Calculated properties

monoclinic Ni$_{2}$CuTe$_{4}$S$_{2}$ (Cm) was studied in r2SCAN+rVV10 (remark: doubtful: it includes the strain energy of another functional's geometry), where its E$_{f}$ equals -0.19 eV atom⁻¹.

Within r2SCAN+rVV10, orthorhombic MgZn$_{2}$Sn$_{5}$O$_{8}$ (Pmm2) is found to have an E$_{f}$ of -1.48 eV atom⁻¹.

Within r2SCAN+D3(BJ)+SOC, MgZrPtPd (F-43m) (remark: doubtful: it includes the strain energy of another functional's geometry) is found to have an E$_{f}$ of -0.90 eV atom⁻¹.

cubic RhAsS (P2$_{1}$3) was studied in HSE06 hybrid DFT, where its E$_{f}$ equals -0.87 eV atom⁻¹.

As measured, SrSeO4 (P21/c) has a formation enthalpy of -1143 kJ/mol (298 K). Within GGA-PBEsol, orthorhombic strontium selenate (Cmcm) is found to have an E$_{f}$ of -1.76 eV atom⁻¹.

Within rVV10, a 2D sheet of monoclinic AsSeCl (C2/m) (1 monolayer) is found to have an E$_{f}$ of -0.38 eV atom⁻¹.

tetragonal Sc$_{5}$IrPt$_{4}$ (P4/mmm) was studied in r2SCAN+SOC (remark: doubtful: it includes the strain energy of another functional's geometry), where its E$_{f}$ equals -1.26 eV atom⁻¹.

Within r2SCAN+rVV10, In2TeSe (P-3m1) (remark: doubtful: it includes the strain energy of another functional's geometry) is found to have an E$_{f}$ of -0.52 eV atom⁻¹.